Calculated properties

DFT-PBE run on Ta5WC3 [P31m] finished: V/N = 13.7 A^3/atom
DFT (r2SCAN) run on HfNiPdAl [P4/nmm] finished: formation energy = -0.73 eV/atom
r2SCAN+U fit to orders, Monte Carlo run on CrMoO4 [Cmmm], transition: Curie finished: T_C from J_ij fitted to energies of spin configurations = 209 K
DFT-PBE run on cubic TiO2 [Fm-3m] finished: total magnetic moment per atom = 0.00 μ_B/atom
DFT (r2SCAN) run on CaCoSi [P4/nmm], without spin polarization finished: V/N = 19.1 A^3/atom
DFT (r2SCAN) run on Y4AsP2 [C2/c] finished: total magnetic moment per atom = 0.00 μ_B/atom
r2SCAN+U+rVV10 run on Cs2CdCrCl6 [I4/mmm] finished: crystal density = 3.90 g/cm^3, ΔE vs. competing phases = 7 meV/atom
r2SCAN+U+V run on Rb6Cr5S8 [I4mm], element: Cr finished: mean r2SCAN linear-response U = 5.70 eV, mean linear-response V (metal–ligand, r2SCAN) = 0.19 eV
DFT (r2SCAN) run on K3Ag3F13 [P-1] finished: formation energy = -1.81 eV/atom
DFT (r2SCAN) run on Sc8Ni2Ru3Rh3 [Pm-3m] finished: largest atomic magnetic moment = 0.36 μ_B, J_s = 0.01 T, magnitude of the spin polarization at the Fermi level = 7 %, E(lowest non-FM order) − E(FM) = 4 meV per magnetic atom
BEEF-vdW against the same mixture run on NbB3 [C2/m], compare: mixture finished: E(compound) − E(competing-phase mixture) in BEEF-vdW = 47 meV/atom
DFT (r2SCAN) run on NaNiSn3 [Pm-3m] finished: formation energy = 0.07 eV/atom